formula	symmetry	system	method	valence band maximum below the vacuum level [eV]	experiment
Y₃MnAlS₇ (101̄0)	P6₃, no. 173	half a layer of Mn termination above S, from the bulk band edges	hybrid DFT (HSE06)	5.56	-
Sr₄RhTaO₈ (110)	Cmmm, no. 65	half a layer of Rh termination above Sr, from the bulk band edges	hybrid DFT (HSE06)	3.82	-
Hg-1212 (Ba₂CaCu₂HgO₆)	-	(103) slab, half a layer of CaHg termination above CuO, from the bulk band edges	hybrid DFT (HSE06)	3.83	-
C₉H₁₁Cd₂NO₁₃ (001)	P1̄, no. 2	half a layer of H termination above H₂O, from the bulk band edges	hybrid DFT (HSE06)	6.95	-
BaZnO₂ (101̄0)	P3₁21, no. 152	Ba termination above O, from the bulk band edges	DFT (r2SCAN)	3.22	-
SnS₂ (0001)	P6₃/mmc, no. 194	S termination above Sn, from the bulk band edges	r²SCAN+rVV10	7.06	SnS2 (P-3m1): ionisation energy = 6.44 eV (single crystal, 300 K, slight surface contamination, possible band bending, XPS)
CuAuF₄ (001)	P1̄, no. 2	Au termination above F, from the bulk band edges	hybrid DFT (HSE06)	8.42	-
La₂MoN₄ (001)	P2₁/c, no. 14	LaN termination above N, from the bulk band edges	DFT (r2SCAN)	3.54	-
SrCo(CO₃)₂ (11̄1)	P1̄, no. 2	O termination above O and SrCoC₂O₂, from the bulk band edges	hybrid DFT (HSE06)	6.39	-
Ag₂HgSiSe₂S₂ (001)	C2, no. 5	half a layer of Hg termination above Se, from the bulk band edges	hybrid DFT (HSE06)	5.78	-
B20 RuGe (111)	P2₁3, no. 198	Ru termination above 3 Ge, from the bulk band edges	hybrid DFT (HSE06)	4.68	-
CoPO₃F·3H₂O (111̄)	P1̄, no. 2	2 H termination above half a layer of O, half a layer of O and PO₂FH₂, from the bulk band edges	hybrid DFT (HSE06)	6.51	-